When a Ga atom (bonded to 5 O; 3.86 Å from the defect) at an O vacancy (charge 0; the missing O was bonded to 1 Ga and 2 Zn; nearest metals Zn at 1.4 Å, Zn at 1.6 Å, Ga at 1.6 Å, Zn at 3.5 Å and Ga at 3.6 Å) in low-density amorphous InGaZnO₄ (5.24 g/cm³) is calculated with LAK on r2SCAN geometries (remark: such values missed their lab check; a learned potential made the glass; the sign means little, as η is near 1), the nuclear quadrupole coupling constant C_Q of ⁷¹Ga is 8.5 MHz.
When a Ga atom (neighbours O at 1.84, 1.92, 1.97 and 2.02 Å; H at 1.71 Å; nearest metal Ga at 2.87 Å; 1.7 Å from the defect) at an O vacancy holding one H (charge +1; as H on metal; the missing O was bonded to 3 Ga; nearest metals Ga at 1.7 Å, Ga at 1.9 Å, Ga at 2.5 Å, Ga at 3.1 Å and Ga at 3.5 Å) in amorphous Ga₂O₃ (a-Ga₂O₃) is calculated with r²SCAN (remark: such values missed their lab check; a learned potential made the glass; the sign means little, as η is near 1), the nuclear quadrupole coupling constant C_Q of ⁷¹Ga is 14.2 MHz and the asymmetry parameter η of the electric field gradient tensor is 0.97.